First-principles data

Crystal & Space group & System & Method & Remark & Result & observed \\
\hline
monoclinic Ga$_{3}$As$_{2}$Sb & C2 & (100) face, 18.5 Å thin film & PW91 & - & ionization potential (IP) 4.63 eV & - \\
Mo2SeTe3 & P3m1 & neutral Se-on-Mo antisite (next to 3 Se and 3 Te), 24-atom cell, from the pure elements & r²SCAN+rVV10 & doubtful: it includes the strain energy of another functional's geometry & energy of formation 4.51 eV & - \\
L12 Ag$_{3}$Au & - & (111) face, 4.7 Å thin film & PBE & doubtful: it includes the strain energy of another functional's geometry & surface energy per unit area 0.65 J/m² & - \\
rhombohedral HfTiC$_{2}$ & R-3m & substitutional tantalum on the titanium site (Ta$_{Ti}$), 1 in every 7 substituted & LDA & - & a-axis lattice constant 3.141 Å; lattice parameter c 15.35 Å; doped-site bond distance d$_{avg}$, averaged over the 6 nearest neighbours 2.191 Å; relative change in volume per atom 0.649 % & - \\
rhombohedral SnBiSbSe$_{4}$ & R3m & neutral antisite selenium on the antimony sublattice (Se$_{Sb}$), 28-atom supercell, elemental reference states & revTPSS & doubtful: it includes the strain energy of another functional's geometry & energy of formation 1.28 eV & - \\
In2S3 & R-3c & - & WC & - & formation energy -0.64 eV per atom & In2S3 (I41/amd): formation enthalpy -85 kcal/mol (298 K) \\
tetragonal Nb$_{8}$FeCoSi$_{2}$ & P422 & - & PBE & - & volume per atom 16.1 Å³/atom & - \\
chalcopyrite zinc silicon arsenide & - & biaxially strained by -1% in the ordered crystal's own (001) plane & PBEsol & - & a-axis lattice constant 5.538 Å; lattice parameter c 11.04 Å & unstrained ZnSiAs2 (chalcopyrite, I-42d): a = 5.61, c = 10.88 Å (298 K) \\
Hf$_{3}$ZrSe$_{5}$S$_{3}$ & - & 2D slab & r²SCAN & - & formation energy -1.65 eV per atom & - \\
cubic SrCaOsH$_{6}$ & F-43m & - & PBEsol & doubtful & hole effective mass m$_{h}$* harmonically averaged over directions 6.541 m₀ & - \\
rhombohedral BaHfO$_{2}$ & R3m & - & PBE & - & formation energy -2.29 eV per atom & - \\
orthorhombic silica & C222$_{1}$ & neutral fluorine interstitial (F$_{i}$), supercell of 36 atoms, under silicon-rich conditions & LDA & - & energy of formation -0.02 eV & - \\
tetragonal Pb$_{2}$MoWO$_{8}$ & I-4 & - & r²SCAN & - & a-axis lattice constant 5.476 Å; lattice parameter c 12.03 Å; D$_{calc}$ 7.568 g/cc; mean NN distance 1.926 Å; mean nearest-neighbour (NN) distance of lead for a coordination number of 8 2.627 Å & PbMo0.5W0.5O4 (alloy, tungstenian wulfenite (chillagite), I41/a): density 7.5 g/cm³ (single crystal, natural mineral, specific gravity, W:Mo about 1:1) \\
rhombohedral HfTaV$_{4}$ & R-3m & - & PW91 & doubtful & near-Fermi-level density of states (DOS, window half-width ≈ 0.4 eV) 1.457 states/eV per atom & - \\
cubic indium antimonide & Pa-3 & (001) face, 4.0 Å thin film & r²SCAN & - & ionization potential (IP) 5.29 eV & InSb (F-43m): ionisation energy 4.9 eV \\
CdZn2Se3 & P3m1 & (11-20) surface, 8.3 Å film & PBE & - & conduction band minimum below the vacuum level 4.12 eV & - \\